Calculated properties

crystal	system	theory	remark	result
interstitial C near the interface of SiO2 on the polar faces of 4H-SiC	Δz = 4.2 Å into 4H-SiC from interface 1 (SiO2 on the (0001) Si face), bonded to 1 C + 2 Si when q = +2 and to 1 C + 3 Si when q = -2	hybrid DFT (HSE06)	one site in one model; a lower state of another sort isn't counted; its depth differs with its charge; this method missed its lab check; includes rebonding	ε_vert(0 → -1) − E_VBM of 4H-SiC 3.17 eV; lattice relaxation energy following the vertical 0 → -1 transition 0.57 eV; ε_vert(-1 → 0) − E_VBM of 4H-SiC 1.84 eV; lattice relaxation energy following the vertical -1 → 0 transition 0.76 eV; ΔQ (0/-1) 5.0 amu^½ Å
O vacancy close to the interface between Al2O3 and 4H-SiC(0001)	0.8 Å into the amorphous Al2O3 from interface 1, the Si face, (0001), of 4H-SiC against Al2O3, at a site bonded to 1 Al + 1 Si	hybrid DFT (HSE06)	one site in one model; a metastable level; a lower structure may be missing; this method missed its lab check; includes rebonding	ε_vert(+2 → +1) − E_VBM of 4H-SiC 2.59 eV; lattice relaxation energy following the vertical +2 → +1 transition 1.38 eV; ε_vert(+1 → +2) − E_VBM of 4H-SiC -0.08 eV; lattice relaxation energy following the vertical +1 → +2 transition 1.29 eV; ΔQ (+2/+1) 7.3 amu^½ Å